Calculated properties

tetragonal germania (GeO2) (space group I41/amd) by DFT-PBEsol → formation energy per atom -1.7 eV atom⁻¹ [experimental value: GeO2 (amorphous): formation enthalpy = -129.08 kcal/mol, or -1.8658 eV/atom]